Simulation summary

Ba7In3O2 (No. 65); SevenNet-l3i5 (machine-learned potential) (remark: without LO-TO splitting); top optical phonon: 161 cm⁻¹
ScMnPt2 (No. 123), (001) in-plane biaxial strain of -2.4%; WC; volume: 15.1 Å³ per atom